According to PET-OMat-S (machine-learned potential), a sheet of In2TeS (remark: doubtful: the cell and its end members may not have kept one structure) has a mixing enthalpy ΔH_mix with respect to InTe and InS in the same 2D structure of 11.45 meV/atom.

According to HSE06, the (0001) surface of GdCl3 (P63/m) (8.1 Å film) has an EA of 2.72 eV.

At the PBE+rVV10L level, the (100) surface of Al5Ga (C2/m) (18.1 Å thick) shows an electron work function of 4.28 eV.

According to PET-OMAD-S (machine-learned potential), Be4Se3S (P-43m) has a maximum zone-centre vibrational frequency of the computational cell of 613.6 1/cm and an enthalpy of mixing ΔH_mix from the F-43m end members BeSe and BeS of 10.80 meV/atom.

According to PBE, Ba2InTaO6 (P4/mmm) has a V/N of 14.9 Å³/atom.

According to PBE, the (100) surface of PdPt (P4/nmm) (8.2 Å thick) has an electron work function of 5.06 eV.

At the RPBE level, a neutral Sn vacancy in a sheet of SnGeSe4 (36-atom cell) shows an electron work function of 5.44 eV.

According to PBEsol, a neutral O vacancy (next to 1 Fe, 1 Li and 1 V) in Li2MnFeV2O8 (C2/m) (42-atom cell, from the pure elements) has a defect formation energy of 5.29 eV.